Crystal & Space group & Case & Method & IP [eV] \\
\hline
monoclinic Bi2Sb2Se3Te3 & C2/m, No. 12 & two-dimensional crystal, 2 monolayers & PBE+D3(BJ) & 5.01 \\